Computed values

DFT-LDA gives ZrTi₃Si₂Ge₂ [Pm, no. 6] (at 4 GPa) an average DOS within approximately ±0.2 eV of the Fermi level of 0.409 states/eV per atom.